Computed values

clean TiN(100) surface, reaction Ru(chd)(CO)3 → Ru(chd)(CO)2* + CO* (Ru(chd)(CO)3 = tricarbonyl(1,3-cyclohexadiene)ruthenium) at a full inhibitor layer of acetic acid (bound by AcOH → C2H3O2* + ½ H2; 5.6 per nm²), less one molecule per cell,, 1.78 nm² cell by optB88-vdW//r²SCAN+rVV10 (remark: not checked against measurements; its electronic state is in doubt) -> reaction energy from the separated reactants to the adsorbed products -0.43 eV
amorphous In-Zn-O with In:Zn = 1:1, O atom (neighbours In at 2.11 Å (which has 5 O), In at 2.30 Å (6 O), In at 2.31 Å (6 O), Zn at 2.45 Å (5 O)), defect-free, quenched sample 2 by LAK ΔSCF on r²SCAN geometries (remark: not checked against measurements; a learned potential made the glass) -> O 1s BE shift vs. mean O BE of the defect-free film -0.34 eV
AlPt (space group P213, cubic), vacant Pt site (Va_{Pt}) by r²SCAN + dilute-defect thermodynamics (remark: this method missed its lab check on diffusion in compounds) -> apparent defect formation energy at 300 °C, stoichiometric composition 1.56 eV, effective defect formation energy E_f,eff from the local Arrhenius slope of concentration at 300 °C, off-stoichiometric with 0.2 at.% excess Al 0.34 eV, effective defect formation energy E_f,eff from the local Arrhenius slope of concentration at 300 °C, off-stoichiometric with 0.2 at.% excess Pt 2.33 eV
reaction of PO(OH)2-OSi(OH)3 (phosphosilicate glass model cluster) with liquid water to break the P–O bond, 3 further explicit waters, in pure water, associative path by r²SCAN-D4/SMD//B3LYP-D4 (remark: this method missed its lab check; in ωB97M-V/SMD it lies below a neighboring minimum, so is no barrier from that side) -> Gibbs energy ΔG of transition state 2 (transfer of hydrogen) relative to the infinitely separated reactants at 25 °C 81.3 kJ/mol
hydroxylated α-Al2O3(0001) surface with 15.3 bridging OH groups per nm², C atom (bonded to 3 H and C; one of 3 alike) of intact adsorbed AlEt3, coverage 0.73 per nm² by r²SCAN on r²SCAN+rVV10 geometries -> ground-state Bader charge of C 0.02 e, Bader atomic charge q(C) in the core-hole final state, hole charge counted -1.09 e, adsorbate Bader electron gain in the core-hole state (overstates charge transfer) 0.07, full span of initial-state C 1s XPS shifts within the set of like atoms (highest − lowest) 0.10 eV
the reaction Rh(CH3NC(CH3)NCH2)(CO)2* → Rh(CO)2* + CH3NC(CH3)NCH2* on Rh(111) by r²SCAN+rVV10//rev-vdW-DF2 (remark: the same calculation in rev-vdW-DF2 missed its lab check; a bond is so stretched that an adsorbate may be little more than its pieces; a ligand is bound by another atom than usual; the slab's lower magnetic state isn't used) -> reaction barrier measured from the adsorbed reactant 0.52 eV
zinc-blende BP (space group F-43m), interstitial Si by DD-RSH-CAM (remark: a lower state may be missing; this method missed its lab check) -> E(2+/0) - E_VBM 0.81 eV, E_CBM - E(2+/0) 1.14 eV
α-cristobalite SiO2(101) surface with 4.9 single silanols/nm², etch step (*O)3SiH + HF(g) + H2O(g) → (*O)3SiF + H2(g) + H2O(g) (HF replacing H, with H2O as the proton's relay), 1.63 nm² cell by transition-state theory on rev-vdW-DF2//r²SCAN+rVV10 (remark: r2SCAN+rVV10 missed its lab check on barriers) -> log10 of the rate constant in s⁻¹ for reaction from the adsorbed state at 25 °C -9.9, log10 of the rate constant in s⁻¹ for reaction from the adsorbed state at 250 °C -0.8, log10 of the rate constant in s⁻¹ for reaction from the adsorbed state at 600 °C 4.0
P2O5-SiO2 glass with an atomic ratio Si:P of 8:1 (model composition Si32P4O74), reaction P-O + H2O → P-OH + H-O of one molecule with one P-O bond, at one 1.56 Å bond picked for a low transition state, with the attacked P bonded to 4 O, and the leaving O to 1 P and 1 Si at an angle of 153° to the bond by transition-state theory on r²SCAN+rVV10 (remark: not checked against measurements; the glass is a bond-switching model; other bonds change too; the highest of 2 saddles; the H passes by way of another atom; rough, as the saddle's unstable mode wasn't resolved; a higher saddle may lie on the way; no tunnelling or back reaction) -> log10 of the attempt frequency in s⁻¹ at 25 °C, including the zero-point energy factor 12.7, log10 of the reaction rate constant k in s⁻¹ at 400 °C, starting from the molecular precursor state beside the bond 2.0, base-10 logarithm of the per-bond reaction rate in s⁻¹ under equilibrium with the gas phase (p = 1 bar, T = 400 °C) -1.9, log10 of the attempt frequency in s⁻¹ at 400 °C, including the zero-point energy factor 12.2, log10 of the reaction rate constant k in s⁻¹ at 900 °C, starting from the molecular precursor state beside the bond 6.2, base-10 logarithm of the per-bond reaction rate in s⁻¹ under equilibrium with the gas phase (p = 1 bar, T = 900 °C) 0.9
amorphous In-Ga-O with In:Ga = 1:2, O atom (neighbours Ga at 1.83 Å (which has 4 O), In at 2.05 Å (5 O), In at 2.14 Å (6 O); 2.39 Å from the defect) at an O vacancy holding two H (charge 0; as two H on metals; the missing O was bonded to 4 Ga; nearest metals Ga at 1.6 Å, Ga at 2.1 Å, Ga at 2.3 Å, Ga at 2.3 Å and Ga at 3.2 Å) by HSE06 on r²SCAN geometries (remark: such values missed their lab check; a learned potential made the glass) -> ¹⁷O QCC (C_Q) 5.55 MHz, EFG asymmetry parameter η 0.42
gaseous MoF3Cl, name: chlorotrifluoromolybdenum by ωB97M-V//ωB97X-D3(BJ) -> cation relaxation energy (E_relaxed − E_neutral geometry) -0.45 eV, energy change of the anion on relaxation from the neutral geometry -1.36 eV
amorphous InGaZnO4, O atom (bonded to 3 In and 1 Ga at 2.02 to 2.29 Å), defect-free, quenched sample 4 by LAK on r²SCAN geometries (remark: such values missed their lab check; a learned potential made the glass) -> ¹⁷O QCC (C_Q) -1.18 MHz
Ga8Rh3Y3 (space group Immm, orthorhombic), r2SCAN structure, axes a < b < c by HSE06 + Boltzmann transport with a constant mean free path (remark: the same calculation in r2SCAN missed its lab check; the mean Hall coefficient's sign depends on the scattering that is assumed) -> ordinary RH at 295 K (H ∥ a, low-field limit, negative if electron-like) -3.92 ×10⁻¹⁰ m³/C, ordinary RH at 295 K (H ∥ b, low-field limit, negative if electron-like) 2.29 ×10⁻¹⁰ m³/C, ordinary weak-field Hall coefficient at 295 K with the field along the c axis (negative for electron-like carriers) 1.74 ×10⁻¹⁰ m³/C, orientationally averaged weak-field ordinary Hall coefficient at 295 K 0.034 ×10⁻¹⁰ m³/C
polar o-HfO2 co-doped on the cation sublattice with Al (3.12%) and Nb (3.12%), stress-free, one quasi-random Hf30AlNbO64 cell, lowest unconstrained path found for polarization reversal in 32 formula units by r²SCAN+rVV10 (remark: not checked against measurements) -> polarization reversal barrier 59.0 meV per formula unit
Ru (0001), bare, reaction HfCl4 → HfCl3* + Cl* at a full inhibitor layer of (dimethylamino)trimethylsilane (bound by SiMe3(NMe2) → SiC5H14N* + ½ H2; 1.9 per nm²), 1.57 nm² cell by optB88-vdW//r²SCAN+rVV10 (remark: not checked against measurements; the inhibitors move aside, over an unknown barrier) -> reaction energy from the separated reactants to the adsorbed products -1.50 eV
silicon (Si), substitutional Ga impurity adjacent to a substitutional Pt impurity (Ga_{Si}–Pt_{Si}), net spin 1 μB at charge 0 and 0 μB at charge -1 by DD-r²SCAN (remark: the spin is unsure; such values missed their lab check) -> emission FWHM at 0 K for electron capture in charge state 0 0.10 eV, 0 K emission peak width (FWHM) for capture of a VBM hole by the -1 charge state 0.11 eV